According to r2SCAN on HSE06 geometries, the Zr_Hf–Si_Hf pair in HfO2 (No. 29) (charge -1, spin 1/2, about C1 symmetry, nucleus: Zr with 7 O at 2.06 to 2.26 Å, part of the defect, 3.26 Å from the atom with the most spin) (remark: the isotropic part is numerically unsure by about 3 MHz; the electron may be partly the host's own; the isotropic part lacks core polarization; in a test radical the isotropic part was over 25% off the all-electron value) has a ⁹¹Zr isotropic hyperfine coupling constant of 2.15 MHz.
At the r2SCAN+rVV10//rev-vdW-DF2 level, Rh(CH2CHCH2)3 on N/Rh(111) at an N precoverage of 3.8 atoms/nm² (periodic surface cell of 1.57 square nanometres) (remark: the same calculation in rev-vdW-DF2 missed its lab check on clean surfaces; it may split as it lands; the slab's lower magnetic state isn't used; it binds differently on the clean surface) shows a change in E_ads with respect to the pristine surface (positive = less strongly bound) of 0.42 eV.
According to HSE06 on r2SCAN geometries, a Ga atom (bonded to 4 O; 2.74 Å from the defect) at interstitial H (charge -1; as H on metal; nearest metals In at 1.8 Å, Zn at 1.9 Å, Ga at 2.7 Å, Zn at 2.8 Å and In at 3.6 Å) in amorphous multicomponent oxide with In, Ga and Zn cations in a mole ratio of 2:1:2 (remark: such values missed their lab check; a learned potential made the glass; usually not the lowest form at this charge; includes a lasting rearrangement of the glass) has a ⁷¹Ga QCC (C_Q) of 23.8 MHz.
At the ωB97M-V//ωB97X-D3(BJ) level, the gas-phase dissociation Cr(CO)5(PF3)⁻ → Cr(CO)4(PF3)⁻ + CO (remark: not checked against measurements) shows an energy of dissociation at 0 K of 0.02 eV.
At the RPBE//r2SCAN+rVV10 level, the etch reaction YF3(s) + 2 HI(g) → YFI2(g) + 2 HF(g) of bulk YF3 crystal (Pnma) (remark: only r2SCAN+rVV10 has a lab check's verdict) shows an overall reaction energy, normalized per atom removed of 2.87 eV.
According to PBEsol, a B adatom on Zn(0001) (remark: the same calculation in r2SCAN+rVV10 missed its lab check on barriers; the adatom is metastable, as it's lower once it enters or rearranges the surface; the adatom is partly embedded, or the surface buckles under it) has a surface migration energy by the hopping mechanism, easiest direction of 0.332 eV.
At the ωB97M-V//ωB97X-D3(BJ) level, the gas-phase silylation Rh(Me-amd)(CO)2 + Si2H6 → Rh(SiH3)(CO)2 + SiH3N(C(CH3)(NCH3))(CH3) (Me-amd: N,N'-dimethylacetamidinate) (remark: not checked against measurements) shows a singlet TS enthalpy at 298 K with respect to the isolated reactants (step 2 of 2) of -22.3 kJ/mol.
According to r2SCAN+rVV10, a shorted metal-ferroelectric-metal structure of Pca2_1 HfO2(111) with Ru(0001) as top and bottom electrodes (6 cation planes thick, hcp Ru strained to fit the film, abrupt single-domain model, polarization counted from cubic fluorite, polarized from bottom to top, with one O vacancy just above cation plane 5 from the bottom (by its place in the cubic fluorite), on a site that is fourfold in the bulk, one per 45 Å², neutral cell) (remark: not checked against measurements) has a net electrons gained by the bottom electrode's host atoms from the defect (QTAIM) of 0.11 and a number of electrons donated by the defect to the top electrode's own atoms (Bader analysis) of 0.46.
According to rev-vdW-DF2, the reaction Ni(dmap)2* → Ni(dmap)* + dmap* on Al/Ni-terminated NiAl(110) precovered with 1.2 dmap per nm² (1.64 nm² cell, dmap: 1-dimethylamino-2-propoxide) (remark: this method missed its lab check on clean surfaces' barriers; the layer has a lower arrangement that the search missed; the search may have missed a lower arrangement of the layer; the clean surface was searched harder than the layer; DFT didn't follow the whole path; the clean surface's value is doubtful; it binds differently on the clean surface) has a change in transition-state energy from the clean surface, with both energies relative to the gas of -0.14 eV.
At the r2SCAN with a full core hole level, an O atom (neighbours Ga at 1.86 Å (which has 5 O), Ga at 1.89 Å (5 O), In at 2.11 Å (5 O)) in amorphous multicomponent oxide with In, Ga and Zn cations in a mole ratio of 1:4:1 (defect-free, melt-quenched sample 7, broadened by 1 eV, energy scale aligned to the experimental peak of ZnO) (remark: not checked against measurements; a learned potential made the glass) shows an O K-edge absorption intensity at the top of peak 1 of 2 (as a cross section) of 1.21 Mb and an O K-edge absorption cross section at the 2nd of 2 peaks of 0.70 Mb.
At the harmonic transition-state theory on r2SCAN+rVV10//rev-vdW-DF2 level, the reaction NH3* → NH2* + H* on Mo(321) precovered with 1.2 C6H6 per nm² (1.67 nm² cell) (remark: the same calculation in rev-vdW-DF2 missed its lab check on clean surfaces' barriers; any barrier to entering the layer is left out) shows a log10 γ (reaction probability per gas-phase collision with the surface, no blocking by the layer, 300 °C) of 0.0.
According to PBEsol ΔSCF on r2SCAN+rVV10 geometries, a C atom (bonded to 2 H, C and Si) of intact adsorbed Si(nPr)Cl3 on monoclinic ZrO2(-111) hydroxylated to 4.5 bridged OH groups/nm² (adsorbed at a surface density of 0.75 × 10¹⁴ per cm²) (remark: its lab check passed, but had no case like this; partly dissociated, with a bond stretched by over 18%; at best metastable, as a reacted form is lower; a bond of the surface opens) has a binding energy Eb of the carbon 1s level with respect to the vacuum level of the surface without adsorbates (calibrated to one measured line) of 288.39 eV.